A surface Co atom (bonded to 7 Si, and to Si of the adsorbate; 0.5 Å below the adsorbate-free surface's top heavy atom) beside reacted SiH2(NHtBu)2 (split into C8H21N2Si (on Co and Si) and H (on Co and Si)) on Si-terminated bare CoSi₂(111) surface (outermost trilayer Si-Co-Si) (coverage 0.91 per nm²) was studied in RPBE ΔSCF on r2SCAN+rVV10 geometries (remark: its lab check passed, but had no case like this; its calibration, in a metal, may not carry over; other products may be lower), where its Co 2p3/2 core-level binding energy relative to EF (calibrated against one experimental peak) equals 778.77 eV.
Within PBEsol ΔSCF on r2SCAN+rVV10 geometries, a surface Co atom (bonded to 9 Co, and to O of the adsorbate; 0.1 Å above the adsorbate-free surface's top heavy atom; one of 4 alike) beside reacted H2O2 (split into 2 × OH (on Co)) on clean Co(0001) surface (coverage 1.19 per nm²) (remark: its calibration, in a metal, may not carry over; other products may be lower; about the mean of a spin-split line) is found to have a Co 2p3/2 core-level binding energy relative to EF (calibrated against one experimental peak) of 778.19 eV.